DFT results

- monoclinic HfO$_2$, La dopant on a Hf site neighboring a S dopant on an O site ($\mathrm{La_{Hf}}$–$\mathrm{S_{O}}$), charge +1, on the O site with 3 Hf at 2.04 to 2.14 Å, atom: Hf with 6 O at 2.03 to 2.26 Å and 1 S at 2.52 Å, 2.3 Å from the defect: PBEsol ΔSCF on r2SCAN geometries (remark: such values missed their lab check, which had only other elements; the frozen core may make Hf's shifts 10 to 20% too large) Hf 4f core-level shift (CLS) referenced to the ideal bulk crystal 0.19 eV
- amorphous Hf$_{0.5}$Zr$_{0.5}$O$_2$ film on amorphous SiO$_2$, Hf atom (bonded to 6 O at 1.96 to 2.62 Å; 4.6 Å from the defect's centre; 1.7 Å into the amorphous Hf0.5Zr0.5O2 from the interface) at interstitial H (charge +1; 1.7 Å into the amorphous SiO2 from the interface) in a stack: PBEsol ΔSCF on HSE06 geometries (remark: atoms' shifts narrowly missed their lab check; one small model of the interface; the frozen core made Hf's shifts 21% too large in test molecules) E$_B$ − ⟨E$_B$⟩ for Hf 4f (average taken inside the amorphous Hf$_{0.5}$Zr$_{0.5}$O$_2$ without the defect) 0.33 eV, initial-state term of the Hf 4f XPS chemical shift, measured from the mean peak position within the amorphous Hf$_{0.5}$Zr$_{0.5}$O$_2$ layer of the model without the defect 0.18 eV, Hf 4f CLS, screening part (ref. mean line inside defect-free a-Hf$_{0.5}$Zr$_{0.5}$O$_2$) 0.15 eV
- amorphous HfO$_2$ film on amorphous SiO$_2$, Hf atom (bonded to 5 O at 1.95 to 2.16 Å and 1 H at 2.04 Å; bonded to the added H; 0.6 Å into the amorphous HfO2 from the interface) at an O vacancy with added H (charge -1; 1.5 Å into the amorphous HfO2 from the interface) in a stack: HSE06 ΔSCF (remark: atoms' shifts narrowly missed their lab check; one small model of the interface; the frozen core made Hf's shifts 21% too large in test molecules) Hf 4f core-level shift (CLS) referenced to the same atom in the defect-free cell -0.21 eV